First-principles data

Calculations on a surface Al atom (bonded to 6 Ru and 4 Al, and to Al of the adsorbate; 0.1 Å below the adsorbate-free surface's top heavy atom) beside intact adsorbed AlMe2Cl on clean RuAl(110) slab (1.00 nm⁻² coverage) with PBEsol ΔSCF on r²SCAN+rVV10 geometries (remark: its lab check passed, but had no case like this; at best metastable, as a reacted form is lower) yield an Al 2p3/2 chemical shift referenced to the substrate's own Al 2p3/2 line of 0.16 eV.

Calculations on the gas-phase dissociative ionization e⁻ + ZnMe2(thf) → ZnMe2⁺ + THF + 2 e⁻ (thf: tetrahydrofuran) with B2GP-PLYP-D3(BJ)//ωB97X-D3(BJ) (remark: not checked against measurements) yield a 0 K thermochemical threshold energy of 9.20 eV.

Calculations on Zr(NMe2)4 adsorbed on bare Ir(111) (coverage 0.98 per nm², intact) with r²SCAN+rVV10 yield an adsorbate net charge from Bader analysis of 0.40 e and an adsorbate-induced work function change of -1.74 eV.

Calculations on the reaction Ru(C6H6)(tmm)* → Ru(cyclo[CCHCHCHCHCH])(tmm)* + H* on Ru(0001) (tmm: trimethylenemethane) with RPBE//rev-vdW-DF2 (remark: the reactant is unbound in this method, so this means little) yield an activation energy (E_a) relative to the adsorbed reactant state of 0.75 eV.

With r²SCAN+rVV10, we obtain for lone silver adatom on suspended monolayer graphene with a subnanometre pore of one missing C6 ring, its 6 rim atoms replaced by nitrogen (remark: this method missed its lab check) a binding energy at the most stable site, relative to the free atom (positive = bound) of 3.29 eV, an energy change on moving one Ag atom from the bulk to its most stable site of -0.13 eV and an energy of the lowest-energy site referenced to the adatom on the pristine sheet of -3.01 eV.

Calculations on Pca2₁ HfO₂ with 3.12% C on the cation sites (unstressed, one Hf₃₁CO₆₄ SQS, uniform polarization inversion, polar → tetragonal → reversed polar) with r²SCAN+rVV10 (remark: the tetragonal structure is distorted) yield a cell volume per cation at the saddle point of 33.24 Å³ and a calculated band-gap energy (at the transition state) of 4.92 eV.

Calculations on a free-standing (112) film of 3 cation layers cut from tetragonal (P42/nmc) ZrO2 (indexed on a 3.6 × 3.6 × 5.2 Å cell, bare, held to its symmetry) with r²SCAN on r²SCAN+rVV10 geometries (remark: not checked against measurements) yield a total energy of the corresponding bulk phase relative to the bulk m-phase (P21/c) of 79.8 meV per cation.

With r²SCAN, we obtain for the aluminum-vacancy pair (Al_{Zn}–v_{Zn}) in ZnO (global-minimum configuration found for each charge state) (remark: not checked against measurements) a min eig(P_ij), elastic dipole tensor, q = -1, E_F − E_VBM = 0 (positive for expansion) of -4.6 eV, a median eigenvalue of P_ij for q = -1 and E_F = E_v (positive = lattice expansion) of -4.0 eV and a largest principal value of the elastic dipole tensor in charge state -1 with the Fermi level at the VBM (positive for lattice expansion) of -2.8 eV.

With HSE06 on r²SCAN geometries, we obtain for an O atom (bonded to 3 Ga and 1 Zn; to 1 In and 2 Ga without the defect; 2.58 Å from the defect) at an O vacancy holding two H (charge 0; as two H on metals; the missing O was bonded to 1 In, 1 Ga and 2 Zn; nearest metals Zn at 1.9 Å, Ga at 1.9 Å, Zn at 2.2 Å, In at 2.8 Å and Ga at 3.4 Å) in amorphous oxide with a metal composition of In:Ga:Zn = 3:1:2 (remark: such values missed their lab check; a learned potential made the glass) a ¹⁷O quadrupole coupling C_Q (eQV_zz/h) of 3.77 MHz.

Calculations on Mo(321): NCCN* → 2 CN* with harmonic transition-state theory on optB88-vdW//rev-vdW-DF2 (remark: the same calculation in rev-vdW-DF2 missed its lab check on barriers) yield a log10 of the forward rate constant in s⁻¹ at 200 °C of 12.8, a log10 of the forward rate constant in s⁻¹ at 300 °C of 12.9, a log10 of the forward rate constant in s⁻¹ at 400 °C of 12.9 and a log10 of the reverse reaction rate per site in s⁻¹ at unit coverages and 300 °C of -0.1.

Calculations on nitrogen replacing arsenic (N_{As}) in AlAs (charge state 0, 1×10²⁰ defects per cm³) with r²SCAN + T-matrix and Boltzmann transport (remark: this method missed its lab check) yield a mean defect scattering rate of 0.5 THz phonons of 0.013 ns⁻¹, a mean defect scattering rate of 1 THz phonons of 0.25 ns⁻¹, a mean defect scattering rate of 1.5 THz phonons of 1.6 ns⁻¹, a mean defect scattering rate of 2 THz phonons of 6.9 ns⁻¹, a mean defect scattering rate of 3 THz phonons of 50 ns⁻¹ and a mean defect scattering rate of 4 THz phonons of 110 ns⁻¹.

With RPBE, we obtain for Cl segregant at the N-terminated Cu(111)/TiN(111) coincidence interface (1 solute per 0.66 nm², 4:3 surface unit cell match, twist angle 30°, TiN strain -2.4% and -2.4%) (remark: the same calculation in r2SCAN missed its lab check; an idealized interface, with no sites tried inside the TiN) a Δ(2γ_int) per solute atom in the Rice-Wang model, solute on the TiN fracture surface (negative = embrittling) of -3.02 eV.

With r²SCAN-D4//ωB97X-D3(BJ), we obtain for the electron-induced breakup of a free TiH₃ molecule into structurally rearranged TiH₂⁺, a neutral hydrogen atom and 2 outgoing electrons (remark: not checked against measurements) a 0 K thermochemical threshold energy of 9.43 eV.

With PBEsol, we obtain for Y₂CH₂ [P3̄m1] (r2SCAN-relaxed structure) a ρλ along the a axis at constant λ of 81.0 ×10⁻¹⁶ Ω m², a product of bulk resistivity and electron mean free path for current along c, with constant mean free path of 55.4 ×10⁻¹⁶ Ω m² and a product of bulk resistivity and electron mean free path ρ_0λ (constant λ, conductivity averaged over directions) of 70.2 ×10⁻¹⁶ Ω m².

With HSE06 (partly with r²SCAN force constants) + T-matrix, we obtain for silicon replacing boron (Si_{B}) in BN [F4̄3m] (net charge +1 e) (remark: not checked against measurements; the defect's scattering is probably a little low; a weak resonance can come from the cell's size) a resonance frequency for phonon scattering of 12 THz.

Calculations on Au on W's site at the coherent twin boundary on (112) in W [Im-3m] with RPBE on r²SCAN geometries (remark: not checked against measurements) yield a segregation energy at the site closest to the fault plane (negative = bound) of -0.435 eV and a minimum segregation energy among sites near the fault, negative if attractive of -0.707 eV.